Computed values

1. InAu2Sb (space group P1): r2SCAN meta-GGA mean density of states in a window of roughly ±0.4 eV centred on EF 0.373 states/eV per atom
2. Y2Ir2In (space group Immm), -1.5% biaxial strain in the (100) plane: optB88-vdW mean density of states in a window of roughly ±0.2 eV centred on EF 0.684 states/eV per atom
3. B2NSb (space group I-42d): r2SCAN meta-GGA (remark: doubtful) c-axis lattice thermal conductivity at room temperature 21.67 W m⁻¹ K⁻¹
4. PtTlF6 (space group C2/m): optB88-vdW mean density of states in a window of roughly ±0.2 eV centred on EF 0.276 states/eV per atom
5. WRh2Cu (space group I4/mmm): BEEF-vdW softest optical mode frequency at q = 0 (negative if unstable) 128.8 1/cm
6. MgZnSe2 (space group R3m): PBEsol+D3(BJ) hole effective mass (harmonic mean over directions) 0.301 mₑ
7. MgCd3SeTe3 (space group Amm2): r2SCAN meta-GGA hole effective mass (harmonic mean over directions) 0.288 mₑ, Voigt–Reuss–Hill shear modulus 14.12 GPa, E_VRH 38.07 GPa, maximum zone-centre phonon frequency ω_max of the modelled cell 265.2 1/cm, Poisson's ratio (Hill) 0.348, vL (polycrystal) 3.431 km/s
8. NiPdSn (space group I4/mmm): DFT (PBEsol) volume per atom 15.8 Å3/atom
9. YAuZnAl2 (space group I4mm): HSE06 hybrid DFT calculated bandgap 0.00 eV
10. ZrIrBi (space group F-43m): r2SCAN+D3(BJ)+SOC hole effective mass (harmonic mean over directions) 0.167 mₑ
11. GeAs2 (space group Pa-3): r2SCAN meta-GGA softest optical mode frequency at q = 0 (negative if unstable) 62.01 1/cm
12. TaCu2Zn3 (space group P4/mmm): vdW-DF2 mean density of states in a window of roughly ±0.2 eV centred on EF 0.421 states/eV per atom, Voigt–Reuss–Hill shear modulus 32.46 GPa, E_VRH 87.47 GPa, single-crystal elastic constant C11 159.2 GPa, single-crystal elastic constant C12 59.32 GPa, single-crystal elastic constant C13 89.87 GPa